Simulation summary

Crystal, Space group, System, Functional, Remark, Result
orthorhombic MgB₄ (magnesium tetraboride), Pnma, "Pb atom occupying a B lattice site (4-fold site), 1 out of 32", DFT (r2SCAN), -, "lattice parameter along the a axis 5.712 angstrom; b lattice parameter 4.455 angstrom; c-axis lattice parameter 7.544 angstrom; ⟨dNN⟩ (dopant site, 4-fold coordination) 2.296 angstrom; per-atom volume change ΔV/V0 8.053 %"
orthorhombic Pd₆CuZn₂, Fmmm, -, DFT (r2SCAN), -, lattice parameter along the a axis 4.046 angstrom; b lattice parameter 10.34 angstrom; c-axis lattice parameter 12.13 angstrom
orthorhombic MoVSe₄, Pmma, "Cl atom occupying a Se lattice site (next to 1 Mo and 2 V), 1 out of 16", r2SCAN+rVV10, -, "lattice parameter along the a axis 12.86 angstrom; b lattice parameter 3.299 angstrom; c-axis lattice parameter 5.760 angstrom; ⟨dNN⟩ (dopant site, 3-fold coordination) 2.454 angstrom; per-atom volume change ΔV/V0 -0.497 %"
hexagonal PtSn, -, "Si atom occupying a Pt lattice site, 1 out of 16", DFT (r2SCAN), -, "lattice parameter along the a axis 4.156 angstrom; c-axis lattice parameter 5.454 angstrom; ⟨dNN⟩ (dopant site, 8-fold coordination) 2.758 angstrom; per-atom volume change ΔV/V0 0.526 %"
tetragonal AgCuCdSnSe₄, I-4, "S atom occupying a Se lattice site, 1 out of 20", DFT (r2SCAN), -, "lattice parameter along the a axis 5.847 angstrom; c-axis lattice parameter 12.18 angstrom; ⟨dNN⟩ (dopant site, 4-fold coordination) 2.460 angstrom; per-atom volume change ΔV/V0 -0.731 %"
monoclinic RuAsSe, P2₁/c, "I atom occupying a Se lattice site, 1 out of 12", DFT (r2SCAN), -, "lattice parameter along the a axis 6.143 angstrom; b lattice parameter 6.104 angstrom; c-axis lattice parameter 6.200 angstrom; ⟨dNN⟩ (dopant site, 4-fold coordination) 2.601 angstrom; per-atom volume change ΔV/V0 1.674 %"
monoclinic ZrICl, C2/m, "Br atom occupying a Cl lattice site, Br doping level: 5.56%", r2SCAN+D3(BJ), -, "lattice parameter along the a axis 14.88 angstrom; b lattice parameter 3.577 angstrom; c-axis lattice parameter 6.401 angstrom; ⟨dNN⟩ (dopant site, 3-fold coordination) 2.811 angstrom; per-atom volume change ΔV/V0 0.412 %"
chalcopyrite cadmium germanium arsenide, I-42d, "N atom occupying an As lattice site, 1 out of 16", DFT (r2SCAN), -, "lattice parameter along the a axis 5.938 angstrom; c-axis lattice parameter 11.01 angstrom; ⟨dNN⟩ (dopant site, 4-fold coordination) 2.146 angstrom; per-atom volume change ΔV/V0 -3.898 %"
monoclinic Cr₂TiO₄, C2/c, -, DFT (r2SCAN), -, lattice parameter along the a axis 8.088 angstrom; b lattice parameter 8.039 angstrom; c-axis lattice parameter 6.720 angstrom
V₂CdBr₆, -, "Hf atom occupying a vanadium lattice site in a sheet, 1 out of 10", DFT (r2SCAN), doubtful, "lattice parameter along the a axis 3.869 angstrom; b lattice parameter 20.27 angstrom; separation of the outermost nuclei along the surface normal 3.240 angstrom; ⟨dNN⟩ (dopant site, 6-fold coordination) 2.723 angstrom; relative variation of the area per atom -0.095 %"
monoclinic Na₆CdGe₂, C2/m, "Al atom occupying a Cd lattice site, 1 out of 4", DFT (r2SCAN), -, "lattice parameter along the a axis 9.973 angstrom; b lattice parameter 5.200 angstrom; c-axis lattice parameter 9.127 angstrom; ⟨dNN⟩ (dopant site, 2-fold coordination) 2.408 angstrom; per-atom volume change ΔV/V0 -0.814 %"
monoclinic Y₃Ir₂Ga₉, C2/m, "Si atom occupying a Ga lattice site (8-fold site), 1 out of 18", DFT (r2SCAN), -, "lattice parameter along the a axis 13.11 angstrom; b lattice parameter 9.322 angstrom; c-axis lattice parameter 4.238 angstrom; ⟨dNN⟩ (dopant site, 8-fold coordination) 2.591 angstrom; per-atom volume change ΔV/V0 -0.661 %"
orthorhombic MgTa₂S₄, Pnnm, -, DFT (r2SCAN), -, lattice parameter along the a axis 5.766 angstrom; b lattice parameter 12.91 angstrom; c-axis lattice parameter 3.363 angstrom; calculated density 6.826 g cm⁻³; mean nearest-neighbour (NN) spacing 2.478 angstrom; average distance from S to its 4 nearest neighbors 2.503 angstrom
monoclinic PbGeI₄, C2/m, -, r2SCAN+rVV10, -, lattice parameter along the a axis 14.22 angstrom; b lattice parameter 4.364 angstrom; c-axis lattice parameter 7.689 angstrom; calculated density 5.579 g cm⁻³; mean nearest-neighbour (NN) spacing 3.059 angstrom; β (conventional cell) 100.7 °
PrGeSi, Imma, -, DFT (PBEsol), doubtful, lattice parameter along the a axis 4.046 angstrom; c-axis lattice parameter 14.89 angstrom
tetragonal TaPt₂, I4/mmm, -, DFT (r2SCAN), -, lattice parameter along the a axis 3.390 angstrom; c-axis lattice parameter 8.435 angstrom; calculated density 19.57 g cm⁻³; mean nearest-neighbour (NN) spacing 2.740 angstrom; smallest interatomic separation 2.731 angstrom